Formula & Space group & System & Functional & Result \\
\hline
CoNi2Cu2Al5 (110) & P4mm & t_film = 8.2 Å & LDA & density of states within about 0.2 eV of the Fermi level 0.460 states/eV per atom; largest spin moment on one atom 0.009 μB \\
Ag3Al & C2/m & (100) surface, 10.0 Å film & OFR2 & density of states within about 0.2 eV of the Fermi level 0.299 states/eV per atom \\
ZrNb2C3 (010) & Immm & t_film = 6.8 Å & v2-sregTM & density of states within about 0.2 eV of the Fermi level 0.254 states/eV per atom \\
NiCu2Al2 & - & slab cut parallel to the (0001) plane, approximately 10 Å thick, indexed in the ordered unit cell, with Mn on the outermost Al sites & PBEsol & density of states within about 0.2 eV of the Fermi level 0.937 states/eV per atom; spin polarisation near the Fermi level -22.44 %; largest spin moment on one atom 3.522 μB \\